Computed values

Within HSE06 on r²SCAN+rVV10 geometries, polar orthorhombic (Pca21) Hf0.5Zr0.5O2 with Gd on 12.5% of the cation sites and compensating vacancies on 3.12% of the O sites ((001) film at +2% biaxial strain, one quasi-random Hf14Zr14Gd4O62 cell, uniform polarization reversal through the tetragonal structure) (remark: not checked against measurements; the tetragonal structure is distorted; the reversed state isn't stable) is found to have a barrier to reach the tetragonal phase of 21.2 meV per formula unit.
gaseous WCl5(py)⁻ (triplet, anion of: pentachloro(pyridine)tungsten) was studied in ωB97X-D3(BJ), where its minimum W–Cl distance between central atom and ligand equals 2.360 Å, its longest W–Cl distance from the central atom to a ligand equals 2.366 Å, its W–N distance equals 2.229 Å, its Cl-W-Cl bond angle (min.) equals 90 °, its largest angle subtended at W by two Cl atoms equals 174 ° and its narrowest Cl–W–N angle equals 87 °.
Within r²SCAN, a complex of Ti replacing Si and Mg replacing Si in 4H-silicon carbide (4H polytype, charge 0, C1 symmetry, local vibrational mode: the highest of 4, mostly of atoms other than the defect's Mg, in a phonon gap) (remark: its lab check passed, but had no case like this; the ground state's spin is unsure) is found to have a harmonic isotopic frequency shift on replacing ²⁴Mg with ²⁶Mg at the defect's Mg site of -2.2 cm^-1 and a harmonic wavenumber shift on replacing ¹²C with ¹³C at a neighboring site 2.05 Å from the defect Mg atom of -16.0 cm^-1.
SiH* → H* + Si* on Pt(111) was studied in non-spin-polarized r²SCAN+rVV10//rev-vdW-DF2 (remark: the same calculation in rev-vdW-DF2 missed its lab check; these minima needn't be the lowest), where its forward energy barrier measured from the nearest reactant-side minimum along the reaction path equals 0.837 eV and its transition-state energy relative to the local minimum just after it on the reaction path equals 0.669 eV.
Within PBEsol on r²SCAN geometries, Ti on Si's site (2.5 Å into the amorphous SiO2 from the electrode's outer plane; nearest its centre are Ti at 0.0 Å, O at 1.9 Å and O at 1.9 Å) in a stack of a-SiO2 between two Mo(110) contacts (1.8 extra O/nm²) (remark: atoms' shifts narrowly missed their lab check; one small model of the interface; the stack has a lower, rebuilt form; includes a wider rearrangement of the stack) is found to have an initial-state Mo 3d XPS shift produced by the defect at a single atomic site 3.1 Å from its center of 0.04 eV, an initial-state Mo 3d XPS shift produced by the defect at a single atomic site 3.5 Å from its center of 0.08 eV, an initial-state O 1s XPS shift produced by the defect at a single atomic site 3.6 Å from its center of -0.01 eV, an initial-state Mo 3d XPS shift produced by the defect at a single atomic site 3.7 Å from its center of -0.22 eV, an initial-state Mo 3d XPS shift produced by the defect at a single atomic site 3.9 Å from its center of 0.25 eV and an initial-state O 1s XPS shift produced by the defect at a single atomic site 3.9 Å from its center of 0.54 eV.
Mo_Si near the amorphous SiO2/MoS2 monolayer heterointerface (at a depth of 6.9 Å in amorphous SiO2 from interface 2, 4-fold coordinated by O) was studied in HSE06+D3(BJ) (remark: one site in one model; this method missed its lab check), where its 95Mo isotropic hyperfine interaction at the main spin-bearing atom, charge state +1 equals -104.0 MHz.
Al replacing B in NbB2 (niobium diboride) (P6/mmm) was studied in r²SCAN (remark: not checked against measurements; the ideal crystal is unstable in this method), where its Al impurity formation energy, referenced to bulk Al and bulk B equals 3.67 eV.
a short-circuited Mo(110)/wurtzite Ga0.67Sc0.33N(0001)/Mo(110) capacitor (8 cation planes thick, ordered alloy with zigzag chains of the rarer cation, bcc Mo strained to fit the film, single domain, at the interface that the polarization points toward) was studied in r²SCAN+rVV10 (remark: not checked against measurements; the electrode is strained by up to 5.2%; an interface reacted; the film reconstructed here), where its interlayer spacing between the last cation layer of the film and the first electrode layer equals 2.64 Å, its intralayer buckling of the electrode's 1st layer equals 0.36 Å, its Bader charge summed over the near half of the electrode, per interface area equals 2.09 e/nm², its average Bader charge of the film's outermost N atoms equals -1.58 e and its largest outward offset of the film's N from its terminal cation layer equals 1.54 Å.
Within r²SCAN ΔSCF on r²SCAN+rVV10 geometries, a Si atom (bonded to 3 O and C) of intact adsorbed SiPh(OMe)3 on clean Cu(111) (0.67 nm⁻² coverage) (remark: not checked against measurements) is found to have a core-level Si 2p3/2 binding-energy shift (relative to Si bonded to 3 O and C in gaseous SiPh(OMe)3, after adding the adsorbate-free surface's work function) of 0.16 eV, an initial-state part of the Si 2p3/2 shift (relative to Si bonded to 3 O and C in gaseous SiPh(OMe)3, after adding the adsorbate-free surface's work function) of 2.00 eV and a final-state (screening) part of the Si 2p3/2 shift (relative to Si bonded to 3 O and C in gaseous SiPh(OMe)3, after adding the adsorbate-free surface's work function) of -1.84 eV.
Within HSE06 at r²SCAN's lattice, a complex of Si replacing Hf and Al replacing Hf in HfZrO4 (HZO) (Pc) (polar orthorhombic phase, Hf and Zr in alternate (001) planes, charge -1, C1 symmetry, local vibrational mode: the highest of 3) (remark: its lab check passed, but had no case like this) is found to have a mode frequency (harmonic) of 921 cm^-1.
Within GGA-PBEsol, the band of the Hf-O stretch of OH bonded to two Hf (one mode per cell) at the reacting site after the step O-MoF5* + H2O → O-MoF4(OH)* + HF (earlier: MoF6 binds at O-H and loses F as HF) on OH-covered monoclinic HfO2(-111) (2.3 terminal OH nm⁻², 2.3 bridging OH nm⁻²) (simulation cell of 1.3 nm²) (remark: not checked against measurements; other bonds also changed, which the equation doesn't show; the product may have lower forms; less sure, as it couples to atoms that were held) is found to have an IR intensity per cell with the field normal to the surface of 0.6 km/mol.
An O atom (bonded to 1 In, 1 Ga and 1 Zn; 1.85 Å from the defect) at interstitial H (charge -1; as a hydroxyl; nearest metals Ga at 2.4 Å, Ga at 2.8 Å, Zn at 2.8 Å, In at 2.9 Å and In at 3.1 Å) in amorphous In-Ga-Zn oxide (In:Ga:Zn = 2:3:1) was studied in r²SCAN (remark: not checked against measurements; a learned potential made the glass; it may ionize in a larger cell; metals trap two of the electrons, and in HSE06 such forms are almost never as stable as charge +1; includes a lasting rearrangement of the glass; without the cell's charged background, about 0.2 eV higher per unit of positive charge; with the core hole its sign may differ), where its ΔEB(O 1s, initial state) with respect to the pristine-film O average equals -0.12 eV and its defect-induced initial-state shift in the O 1s binding energy of the same atom equals 0.54 eV.
The etch step (*Si)2(*SiH)CH + F2(g) → (*Si)(*SiH)CHF + *SiF (F2 breaking the C-Si back bond; C in place of the reacting Si atom) on Si(100)-2×1 with the dangling bond of every dimer atom saturated by one H (in-plane cell area of 1.18 nm²) was studied in HSE06-D3(BJ)//r²SCAN+rVV10 (remark: not checked against measurements), where its reaction energy ΔEr (product relative to isolated reactants) equals -4.80 eV and its ΔEr for the best of the sites examined (separated reactants to product) equals -5.02 eV.
Within PBE0-D3(BJ)//ωB97X-D3(BJ), e⁻ + BCl2(bis(trimethylsilyl)amide) → BCl2 + rearranged bis(trimethylsilyl)amide⁺ + 2 e⁻ in the gas phase (hmds: bis(trimethylsilyl)amido) (remark: not checked against measurements) is found to have an Eth (thermochemical, 0 K) of 11.08 eV.
An O atom (bonded to H and C, and to Ti of the surface; donating an H bond to F) of intact adsorbed MeOH on fluorinated rutile TiO2(110), with 5.2 terminal F and 5.2 bridging F per nm² (coverage 0.87 per nm²) was studied in r²SCAN ΔSCF on r²SCAN+rVV10 geometries (remark: not checked against measurements; one of several forms of this termination; the surface is metastable, as it has a lower form), where its O 1s core-level shift (CLS) with respect to O bonded to H and C in gas-phase MeOH equals 0.54 eV, its initial-state part of the O 1s shift (relative to O bonded to H and C in gaseous MeOH) equals 2.94 eV and its final-state (screening) part of the O 1s shift (relative to O bonded to H and C in gaseous MeOH) equals -2.40 eV.
rutile TiO2 with 1 Mg for Ti and 2 Sb for Ti in 16 formula units (lowest arrangement found, stress-free, space group Cm, the ideal rutile cell's axes a ≤ b) was studied in r²SCAN+rVV10 (remark: not checked against measurements; the rutile cell can't hold a distortion that may lower it; functionals disagree on whether it's polar; the cell is polar, so this may be a frozen ferroelectric's response; its symmetry isn't settled; undoped rutile TiO2 comes out much too soft; includes local shifts around the defects), where its point-charge polarization with formal ionic charges equals 2.7 μC/cm².
Within r²SCAN ΔSCF on r²SCAN+rVV10 geometries, a C atom (bonded to H and 2 O, and to O of the surface) of intact adsorbed HCOOH on surface-hydroxylated bixbyite-structured In2O3(111) bearing 3.4 bridge-bonded OH per nm² (0.56 nm⁻² coverage) (remark: at best metastable, as a reacted form is lower) is found to have an EB(C 1s) (adsorbate-free surface E_vac = 0, calibrated to one experimental line) of 292.91 eV.
Within GGA-PBEsol, polar orthorhombic (Pca21) ZrO2 with Lu on 6.25% of the cation sites and compensating vacancies on 1.56% of the O sites ((111) epitaxial film, biaxial strain of +2%, alloy modelled by one Zr30Lu2O63 SQS, spatially uniform switching by oxygen transit through the metal planes, via Pbcm) (remark: the same calculation in r2SCAN+rVV10 missed its lab check; real films switch at far lower fields) is found to have an intrinsic coercive field from max. dE/dP along the path, forward switching of 17.4 MV/cm and a homogeneous-switching coercive field from the path's steepest slope, backward of 16.4 MV/cm.
fluorine-doped 2H-MoTe2 (P63/mmc) at a doping level of 2.6×10²⁰ atoms/cm³ (1% Te-site substitution) (bulk layered crystal, periodic array of neutral dopants, at the undoped r2SCAN+rVV10 lattice, site symmetry m) was studied in r²SCAN+rVV10 (remark: not checked against measurements; another form is close in energy, and other methods may prefer it), where its mean linear eigenstrain of the cell equals -0.069 %, its Δc/c upon cell relaxation equals 0.054 %, its strain normal to the c axis if the cell were allowed to relax equals -0.131 %, its linear lattice strain per unit dopant concentration equals -2.67 Å³ and its computed energy gap change attributable purely to doping-induced lattice strain equals 0.006 eV.
Within r²SCAN, the F-43m GaP host with silicon incorporated at 1.56% of the gallium lattice positions (3.9×10²⁰ cm⁻³) (neutral dopants in a periodic supercell, undoped r2SCAN lattice parameters, without SOC) (remark: the same calculation in HSE06 missed its lab check; the sampled k-points may miss some valleys) is found to have an εF − εv of 1.939 eV, an electron Drude effective mass of 0.416 m_0 and a Drude plasma frequency of 1.13 eV.
atomic O on P-precovered Rh(111) (6.0 P/nm²) (A = 1.01 nm²) was studied in optB88-vdW//rev-vdW-DF2 (remark: the same calculation in rev-vdW-DF2 missed its lab check on clean surfaces), where its formation energy referenced to gas-phase H2O and H2 equals -0.07 eV and its ΔΔE_ads vs. clean surface (positive = weaker binding) equals -0.23 eV.
An O atom (bonded to 3 In; 3.62 Å from the defect) at an O vacancy (charge +2; the missing O was bonded to 2 In and 2 Zn; nearest metals In at 2.1 Å, Zn at 2.2 Å, In at 2.6 Å, Zn at 2.8 Å and In at 3.4 Å) in amorphous In-Ga-Zn oxide (In:Ga:Zn = 5:1:3) was studied in r²SCAN (remark: not checked against measurements; a learned potential made the glass; without the cell's charged background, about 0.2 eV higher per unit of positive charge; with the core hole its sign may differ), where its ΔEB(O 1s, initial state) with respect to the pristine-film O average equals 0.05 eV and its defect-induced initial-state shift in the O 1s binding energy of the same atom equals 0.28 eV.
An ordered monolayer of the amine C10H6F17N (R-NH2 → RNH2*, R = 1H,1H,2H,2H-perfluorodecyl) on bare (110) surface of NiAl (2.89 molecules/nm², 1 per cell) was studied in rev-vdW-DF2, where its total number of gauche linkages in the tails equals 0 per cell, its average number of bonds formed with the substrate equals 1 per molecule and its N_ads–Al_surf bond distance equals 2.11 Å.
Ru (ruthenium metal) (Fm-3m) (under equibiaxial tensile strain in the (110) plane, relaxed along the normal) was studied in r²SCAN (remark: past the first instability in r2SCAN), where its ρv² of the softest acoustic branch as q → 0 (ε_biaxial = 4%) equals 91.4 GPa, its ρv² of the softest acoustic branch as q → 0 (ε_biaxial = 8%) equals 72.4 GPa and its ρv² of the softest acoustic branch as q → 0 (ε_biaxial = 12%) equals 51.6 GPa.
Within r²SCAN+rVV10, the ligand transfer O* + CH3COCl → O-CO(CH3)* + Cl*, which hands Cl to a top Mg atom (originally bonded to 5 O) on clean (100) surface of MgO (cell area 1.41 nm²) is found to have a ΔZPE of activation from the adsorbed state of -0.01 eV, a ΔZPE‡ (separated reactants → TS) of 0.02 eV, a change in zero-point energy on adsorption, before reaction of 0.02 eV and a difference in zero-point vibrational energy between the product and the separated reactants of 0.06 eV.
Within HSE, Cu on In's site in zinc-blende InP (F-43m) (net spin 2 μB at charge 0 and 1 μB at charge -1) is found to have an acceptor ionization energy (−/0) of 0.24 eV and a (−/0) defect level below the bottom of the conduction band of 1.11 eV. In the lab, InP (F-43m) shows a defect level above the valence band of 0.06 eV (for Cu, acceptor).
La:Hf0.5Zr0.5O2 in the antipolar Pbca phase, 12.5 cation% La, with compensating V_O on 3.12% of O sites (epitaxially strained to the (001) plane of the polar phase at +2% biaxial strain, in its own lowest-energy orientation, single Hf14Zr14La4O62 SQS) was studied in r²SCAN+rVV10, where its average Bader charge per La atom equals 2.16 e, its average Bader charge per Hf atom equals 2.72 e, its average Bader charge per Zr atom equals 2.67 e and its average Bader charge per O atom equals -1.36 e.
Within GGA-PBEsol, the band of the Si-O stretch of OH bonded to Si (mixed with the motion of the slab's own bonds; the lower in wavenumber of 2 such; 2 modes per cell) at the reacting site after the step O-H* + Si(nPr)(OMe)3 → O-Si(nPr)(OMe)2* + MeOH on α-cristobalite SiO2(101) with 4.9 single silanols per nm² (1.6 nm² cell) (remark: the product may have lower forms) is found to have an average bond length for the stretching mode of 1.640 Å.
A complex of interstitial Cu and Zn replacing Al in alpha-aluminum oxide (R-3c) (charge +1, spin 1/2, about C1 symmetry, nucleus: Al with 6 O at 1.83 to 1.97 Å and 1 Cu at 2.28 Å, 2.28 Å from the atom with the most spin) was studied in r²SCAN on HSE06 geometries, where its ²⁷Al nuclear quadrupole coupling constant (NQCC) equals -2.04 MHz and its net unpaired spin inside the atomic Voronoi polyhedron equals -0.003 electrons.
Pd substituting for Mo at a ⟨100⟩ edge dislocation in Mo (molybdenum) (Im-3m) (b = ⟨100⟩, line direction ⟨011⟩, slip plane (011), defect spacing of 8.9 Å along the line) was studied in RPBE on PBEsol geometries (remark: the same calculation in r2SCAN missed its lab check in other metals), where its defect–dislocation binding energy, positive for attraction equals 1.18 eV.
Within HSE06 ΔSCF, an O atom (bonded to 1 H at 0.98 Å and 2 Si at 1.73 to 1.86 Å; bonded to the added H; 0.8 Å into the amorphous SiO2 from the Si/SiO2 interface at the channel's lower face) at interstitial H (charge +1; 1.5 Å into the amorphous SiO2 from the Si/SiO2 interface at the channel's lower face) in a stack of film of HfO2 on SiO2-covered Si(110) (remark: atoms' shifts narrowly missed their lab check; one small model of the interface) is found to have an O 1s core-level shift (CLS) referenced to the mean binding energy within the a-SiO2 on the channel's upper side in the absence of the defect of 2.41 eV.
the reaction CH2CHC* → CHCHC* + H* on Al-terminated D023-ZrAl3(110) was studied in rev-vdW-DF2, where its C-H bond length in the transition state (breaking bond) equals 1.53 Å, its magnitude of the TS imaginary frequency with the slab atoms held fixed equals 740 cm^-1, its net atomic Bader charges summed over the adsorbate in the transition state equals -3.10 e and its zero-point vibrational energy correction to the forward reaction barrier equals -0.14 eV.